When the bcc W(110) / 12.3 F atoms per nm² / bcc W(110) junction (listed from the bottom up, close-packed rows parallel) is calculated with r2SCAN (remark: an idealized interface), the Bader charge per area on the F (positive = electron loss) is -9.2 e/nm².
When MnP-type NiSi(010) / 12.3 F atoms nm⁻² / MnP-type NiSi(010) (stacking from bottom to top, close-packed rows parallel) is calculated with r2SCAN (remark: an idealized interface), the Bader charge per area on the F (positive = electron loss) is -11.0 e/nm².
We ran r2SCAN on Os2Al3-type Ru2Al3(110) / 8 F atoms nm⁻² / Os2Al3-type Ru2Al3(110) (stacking from bottom to top, close-packed rows parallel) (remark: an idealized interface; a lower structure may exist) and found that its Bader charge per area on the F (positive = electron loss) is -7.8 e/nm².